At the MS0 level, Ca substituting for Au in Au (space group Fm-3m) (6.25% Ca) shows a density of states N(E) averaged over approximately EF ± 0.4 eV of 0.293 states/eV per atom.
At the LDA level, Pt4CrV3 (space group #139) shows a net spin moment of 0.07 μ_B/atom.
According to HSE12, Mo2V9ZrSi4 (space group #1) (dopants close together) has a density of states N(E) averaged over approximately EF ± 0.4 eV of 0.646 states/eV per atom.
According to r2SCAN, Pt_Cu in CuNi3La2As4 (space group #115) (1-in-4 replacement) has a ΔE_sub of -0.48 eV.
According to HSE06, a freestanding sheet of SiSb2Te4 (space group #166) (layer number N = 1) has a theoretical Eg (direct) of 0.928 eV.
At the PBEsol+DMFT level, Sn2VTiS8 (space group #10) shows a maximum long-time d-shell magnetic moment in the paramagnetic phase of 0.882 Bohr magnetons, a highest instantaneous on-site magnetic moment of the d electrons of 1.868 Bohr magnetons and a quasiparticle mass renormalization of 1.723.
According to EV93, Al5TaTi4 (110) (space group #123) (film thickness 7.9 Å) has a workfunction of 3.72 eV.
At the r2SCAN level, a (001) film of LaCuIn2 (about 11 Å thick (on the ordered crystal's own axes), with Ga for the outermost In) shows a workfunction of 3.97 eV.
According to r2SCAN, GaCo3 (100) (space group #139) (film thickness 7.2 Å) has a net spin moment of 1.30 μ_B/atom.
According to r2SCAN+D3(BJ), Vac_Te^× in V3Te2 (space group #139) (25-atom supercell) has a mean radial shift ⟨Δr⟩ of the defect's first neighbours (negative if inward) of 0.042 Å and a maximum displacement of a host atom from its unrelaxed position of 0.248 Å.
According to HSE06, Mn_i^× in MnBaS2O8 (space group #148) (36-atom supercell) has a theoretical widest band gap in the vicinity of the Fermi level of 3.635 eV and a maximum site-projected spin moment of 4.481 Bohr magnetons.
According to PBEsol, Ti2Ru4Ni2AlSi3 (space group I4mm) has an E_f of -0.65 eV per atom.
According to PBEsol, the (100) surface of Hf4Ru3Ir (space group I4/mmm) (6.8 Å film) has a workfunction of 4.47 eV.
At the MS0 level, Hf_Ni in trirutile nickel tantalate (1-in-4 replacement) shows a total spin moment ms of the cell of 4 Bohr magnetons and a maximum site-projected spin moment of 1.570 Bohr magnetons.
According to GAM, the (110) surface of K2MnHgCl6 (space group P-1) (7.2 Å film) (remark: not the ground state) has an ionization potential of 6.46 eV.
According to HSE06, ordered OsSbTe0.75S0.25 (space group #1) (remark: doubtful: two programs disagree under PBEsol) has an E_f of -0.25 eV per atom.
According to PBEsol, Zn4Cd3S3Te4 (space group #160) (remark: doubtful: it relaxed to a cell whose proportions differ from the given one's by over 8%) has a theoretical HOMO-LUMO gap of 0.000 eV.
At the r2SCAN level, Al3Ga2InSb4P2 (space group #1) shows a CBM effective mass of 0.10 mₑ.
At the HSE06 level, Nb_Ti (6-fold site) in CoTi2 (space group #227) (1-in-16 replacement) shows a ΔE_sub of 0.39 eV.
At the r2SCANh level, indium antimonide (space group #156) shows a theoretical widest band gap in the vicinity of the Fermi level of 0.617 eV and a theoretical HOMO-LUMO gap of 0.617 eV. Experiment gives InSb (zincblende, F-43m) a band gap of 0.18 eV (298 K).
According to HSE06, Nb_Se in Na2H4NiSe2O10 (space group #2) (1-in-4 replacement) has a unit-cell edge length a of 5.615 Å, a lattice parameter b of 5.968 Å, a lattice parameter c of 7.286 Å, an avg. dopant–NN distance (4 neighbors) of 1.853 Å and a volumetric strain based on volume per atom of 1.170 %.
According to HSE06, AlAuTi (110) (space group #216) (film thickness 12.8 Å) (remark: doubtful: it includes the strain energy of another functional's geometry) has a γ_surf of 1.97 J/m².
According to r2SCAN, V_Pd^× (6-fold site) in Pd7Sr3Si2 (space group #12) (36-atom supercell) has a density of states N(E) averaged over approximately EF ± 0.4 eV of 0.408 states/eV per atom.
According to TM, Y2IrNi (space group P21/m) has a theoretical band gap Eg of 0.00 eV.